{"compound": "ordered Ga0.5Al0.5BN2", "space_group": "#38", "system": "-0.8% (001) biaxial strain", "method": "PBEsol", "computed lowest direct band-gap energy E_dir [eV]": 3.169}
{"compound": "PNO2F6", "space_group": "#65", "system": "at a pressure of 1 GPa", "method": "TASK", "computed lowest direct band-gap energy E_dir [eV]": 3.955}
{"compound": "Cu2ZnSnO4", "space_group": "#12", "method": "r²SCAN-L", "computed lowest direct band-gap energy E_dir [eV]": 0.800}
{"compound": "RbK2ReO4", "space_group": "#82", "system": "-0.8% (001) biaxial strain", "method": "r2SCAN", "computed lowest direct band-gap energy E_dir [eV]": 2.523}
{"compound": "Cs2SeF2Cl4", "space_group": "#139", "system": "uniaxially strained by +0.75% along [110]", "method": "HSE06", "computed lowest direct band-gap energy E_dir [eV]": 3.798}
{"compound": "CdGa2SnAs4", "space_group": "#121", "method": "HSE06", "computed lowest direct band-gap energy E_dir [eV]": 0.579}
{"compound": "ordered AlP0.4As0.2Sb0.4", "space_group": "#160", "system": "keeping the Ga5P2AsSb2 lattice", "method": "HSE06", "computed lowest direct band-gap energy E_dir [eV]": 1.236}
{"compound": "NaLiTe", "space_group": "#62", "method": "HSE06", "computed lowest direct band-gap energy E_dir [eV]": 3.160}